{"formula": "WVN2", "sg": "Imm2", "case": "(100)-oriented surface, 8.4 Å thick layer", "xc": "r²SCAN+SOC", "remark": "doubtful: it includes the strain energy of another functional's geometry", "E_surf [J/m²]": 2.77}
{"formula": "Be2K2AsP", "sg": "P-6m2", "case": "(11-20)-oriented surface, 7.6 Å thick layer", "xc": "DFT (PBEsol)", "E_vac − E_CBM [eV]": 2.25}
{"formula": "Ta3As2P", "sg": "Imm2", "case": "(010)-oriented surface, 10.2 Å thick layer", "xc": "MACE-MPA-0 (machine-learned potential)", "E_surf [J/m²]": 2.29}
{"formula": "rutile TiO2", "sg": "P4_2/mnm", "xc": "TPSS", "calculated electronic band gap [eV]": 1.91, "experiment": "band gap = 3.06 eV (rutile, 298 K)"}
{"formula": "MoSSe", "sg": "P6_3mc", "case": "S_i[0] defect, 24-atom simulation cell", "xc": "PBE+D3(BJ)", "maximum host-atom displacement Δr_max [angstrom]": 0.990}
{"formula": "GaS", "sg": "P-6m2", "case": "2D form, 2-layer", "xc": "SevenNet-0+D3(BJ) (machine-learned potential)", "energy of cleavage [J/m²]": 0.30}
{"formula": "C54 TiSi2", "case": "(100)-oriented surface, 6.0 Å thick layer", "xc": "DFT-LDA", "remark": "doubtful: it includes the strain energy of another functional's geometry", "E_surf [J/m²]": 2.50}
{"formula": "GaScN2", "sg": "P3m1", "case": "(11-20)-oriented surface, 8.4 Å thick layer", "xc": "r2SCAN meta-GGA", "E_vac − E_CBM [eV]": 2.30}
{"formula": "Cu4Co", "sg": "C2/m", "case": "(100)-oriented surface, 10.9 Å thick layer", "xc": "DFT (PBEsol)", "E_surf [J/m²]": 2.10}
{"formula": "ZnMgO2", "sg": "P3m1", "case": "(11-20)-oriented surface, 4.9 Å thick layer", "xc": "PW91", "E_surf [J/m²]": 1.30}
{"formula": "In3P2Sb", "sg": "I-4m2", "case": "(100)-oriented surface, 4.3 Å thick layer", "xc": "DFT (PBEsol)", "mean nearest-neighbor separation [angstrom]": 2.537, "extent of the slab's atomic coordinates along the surface normal [angstrom]": 4.771, "minimum nearest-neighbour distance [angstrom]": 2.474}
{"formula": "AgCsF3", "sg": "I4/mcm", "case": "K_Cs defect, substituted fraction x = 1/6", "xc": "r2SCAN meta-GGA", "unit-cell parameter a [angstrom]": 6.305, "cell parameter along the c axis [angstrom]": 8.689, "average bond length at the dopant site (12 nearest neighbors) [angstrom]": 3.058, "volumetric strain based on volume per atom [%]": -1.673}
{"formula": "SiC3", "sg": "R3m", "case": "(11-20)-oriented surface, 4.2 Å thick layer", "xc": "r2SCAN meta-GGA", "E_vac − E_CBM [eV]": 4.09}
{"formula": "LaRu4P12", "sg": "Im-3", "case": "Ni substituting for Ru, 1 in 8", "xc": "r2SCAN meta-GGA", "electronic density of states near the Fermi level (within about 0.4 eV) [states/eV per atom]": 0.134}
{"formula": "Bi4Sb2STe8", "sg": "C2/m", "xc": "DFT (PBE)", "remark": "doubtful: the gap is so narrow that the bands may be inverted", "conduction-band effective mass [m₀]": 0.09}
{"formula": "WSSe", "sg": "P-3m1", "case": "2D form, 1L", "xc": "optB88-vdW", "remark": "doubtful", "valence band maximum below the vacuum level [eV]": 6.01}